Simulation summary

compound & system & functional & remark & impurity segregation energy at its preferred segregation site, relative to its preferred site in bulk copper (negative if bound) [eV] \\
\hline
W at the Σ19 (331)[1-10] symmetric tilt grain boundary in fcc Cu & 0.9 solute atoms per nm² & r2SCAN meta-GGA & this method missed its lab check & -0.38 \\